LuSi2NbO8 [I-4m2] was studied in PBEsol (remark: without LO-TO splitting), where its highest optical phonon frequency at Γ equals 1052 cm-1. Within AM05, KBr2 [C2/m] (+4.5% biaxial strain in the (100) plane) (remark: without LO-TO splitting) is found to have a highest optical phonon frequency at Γ of 205 cm-1. Sn₂TiS₂Se₄ [P3̄m1, No. 164] (-1.5% biaxial strain in the (0001) plane) was studied in MACE-MPA-0+D3(BJ) (machine-learned potential) (remark: without LO-TO splitting), where its highest optical phonon frequency at Γ equals 315 cm-1. Within PET-MAD-S 1.6+D3(BJ) (machine-learned potential), Ba₂Ag₂SeTeH₂ [P4mm, No. 99] (remark: without LO-TO splitting) is found to have a highest optical phonon frequency at Γ of 822 cm-1. Within r2SCAN, RbKScF5 [Pmmm] (remark: without LO-TO splitting) is found to have a highest optical phonon frequency at Γ of 541 cm-1. Within r2SCAN+rVV10, ZrMoSe₃Te [P3m1, No. 156] (+0.5% biaxial strain in the (0001) plane) (remark: without LO-TO splitting) is found to have a highest optical phonon frequency at Γ of 324 cm-1. V₅RuSi₂ [P4̄m2, No. 115] was studied in PBEsol (remark: without LO-TO splitting), where its highest optical phonon frequency at Γ equals 389 cm-1. Within SOGGA, Sr₂H₃Br [P3̄m1, No. 164] (on the lattice of Ba2H3Br) (remark: without LO-TO splitting) is found to have a highest optical phonon frequency at Γ of 822 cm-1.